Computed values

r2SCAN+rVV10 predicts that monoclinic P21/c Hf0.5Zr0.5O2 doped with 6.25% Ce on the cation sites (Hf15Zr15Ce2O64 SQS supercell, one configuration, matched to the polar phase's (111) plane at +1% biaxial strain, own lowest-energy orientation) has an effective coordination number of Ce of 6.6, a mean bond length of Ce of 2.245 Å, an effective coordination number of Hf of 6.7, a mean bond length of Hf of 2.125 Å, an effective coordination number of Zr of 6.7 and a mean bond length of Zr of 2.137 Å.